DFT results

compound & space group & method & result \\
\hline
ZrTi$_{2}$NiPd$_{3}$As$_{4}$ & Pm, #6 & r²SCAN & D(E$_{F}$) 0.14 per eV per atom \\
AgIrF$_{5}$ & C2/c, #15 & HSE06 & calculated direct band gap 2.23 eV \\
CsRbNbF6 & P-31c & r²SCAN & mean Bader charge on cesium atoms 0.94 e; mean Bader charge on rubidium atoms 0.93 e; mean Bader charge on niobium atoms 2.71 e; mean Bader charge on fluorine atoms -0.76 e \\
MgPt$_{2}$Al & Fm$\bar{3}$m, #225 & r²SCAN & abs. cross section per particle volume (small sphere in water, 400–700 nm) 26 μm²/μm³; abs. cross section per particle volume (small sphere in water, 700–1350 nm) 3.5 μm²/μm³ \\
Y$_{3}$Ag$_{4}$AlS$_{8}$ & C2/m, #12 & r²SCAN+rVV10 shifted to the HSE06 gap & calculated absorption onset energy minus bandgap 0.75 eV; energy at which direct absorption first reaches 10 per micrometre 3.15 eV; direct-transition absorption coefficient α(589 nm) 0.50 per μm; ideal solar cell efficiency for a 0.5 μm thick absorber with direct absorption only 12.0 % \\
Zr$_{5}$Co$_{4}$Zn & P4/mmm, #123 & r²SCAN & fractional change in magnetic moment per fractional change in volume 1.42; bulk modulus 128 GPa \\
ZrCu2Ge2 & I4/mmm & r²SCAN & minimum copper–germanium bond distance d$_{min}$ 2.39 Å; minimum zirconium–germanium bond distance d$_{min}$ 2.95 Å \\
Mg$_{3}$Co$_{4}$Si$_{4}$ & I$\bar{4}$3m, #217 & r²SCAN & reflection dip wavelength λ$_{dip}$ 660 nm; reflectivity at the dip 35 % \\
TaNbMo & I4mm, #107 & r²SCAN & hyperbolic window width 0.00 eV; absorptive part ε$_{2}$ of the interband dielectric function averaged from 800 to 2500 nm 35 \\
FeNi$_{2}$Al$_{4}$ & R$\bar{3}$m, #166 & r²SCAN & fractional change in magnetic moment per fractional change in volume 2.32; bulk modulus 137 GPa \\
HfNb$_{3}$ & Immm, #71 & r²SCAN & ε′(633 nm) -8.1; dielectric loss factor ε″ at 633 nm wavelength 13 \\
Tl6CoCl8 & R-3m & r²SCAN+U+rVV10 shifted to the HSE06 gap & refractive index in the long-wavelength limit 1.98; high-frequency relative permittivity 3.93; n(589 nm) 2.06; Abbe value 17; energy at which direct absorption first reaches 1 per micrometre 3.37 eV; calculated absorption onset energy minus bandgap 0.20 eV \\
La2Zn2Al3 & C2/m & r²SCAN & ΔH$_{f}$ -0.4 eV/atom \\
Ca2Zn4Ge3Si & P-4m2 & r²SCAN & ΔH$_{f}$ -0.4 eV/atom \\
Fe$_{3}$SnGe & R$\bar{3}$m, #166 & r²SCAN & V$_{zz}$(Fe) -5.83 ×10²¹ V/m²; electric field gradient asymmetry η at the iron nucleus 0.29; V$_{zz}$(Sn) -18.9 ×10²¹ V/m²; electric field gradient asymmetry η at the tin nucleus 0.00; V$_{zz}$(Ge) 7.53 ×10²¹ V/m²; electric field gradient asymmetry η at the germanium nucleus 0.00 \\
V$_{6}$CrSn & Pm$\bar{3}$, #200 & r²SCAN & magnetization 0.009 T; spin polarization at E$_{F}$ -38 % \\
Cr$_{3}$Ru & P4/mmm, #123 & r²SCAN + spin-orbit coupling & MCA constant -1.77 MJ/m³; MCA energy -0.19 meV per magnetic atom; total spin magnetisation (μ₀M_spin) 0.44 T \\
Rb2TlRhBr6 & Fm-3m & r²SCAN + spin-orbit coupling & r2SCAN+SOC band gap 1.35 eV \\
ordered Sn$_{0.5}$Ge$_{0.5}$S & Pmc2$_{1}$, #26 & r²SCAN+rVV10 & bulk modulus B 33 GPa \\
Pd$_{12}$Bi$_{3}$Sb & P4/mmm, #123 & r²SCAN & interband ε$_{2}$ at 0.5 eV 39; interband ε$_{2}$ at 0.75 eV 20; interband ε$_{2}$ at 1 eV 22; interband ε$_{2}$ at 1.25 eV 19; interband ε$_{2}$ at 1.5 eV 29; interband ε$_{2}$ at 2 eV 33 \\
Rb$_{2}$MnVS$_{4}$ & Fddd, #70 & HSE06 & calculated direct band gap 2.13 eV \\
Y$_{3}$Pd$_{2}$CuAl$_{3}$ & P$\bar{6}$2m, #189 & r²SCAN & ρλ along the worst axis 21.7 ×10⁻¹⁶ Ω m² \\
Ba2TiAs2 & Ibam & r²SCAN+rVV10 & mean Bader charge on barium atoms 1.20 e; mean Bader charge on titanium atoms 1.22 e; mean Bader charge on arsenic atoms -1.81 e \\
MnCo$_{3}$Ga$_{2}$ & P$\bar{3}$m1, #164 & r²SCAN & plasma energy 2.87 eV; √⟨v_F²⟩ 2.42 ×10⁵ m/s; ρ$_{0λ}$ product 17.0 ×10⁻¹⁶ Ω m²; lowest Drude plasma frequency 0.57 eV; max. plasma freq. 3.49 eV; product of bulk resistivity and mean free path (ρ$_{0λ}$) along the optimal axis 11.5 ×10⁻¹⁶ Ω m² \\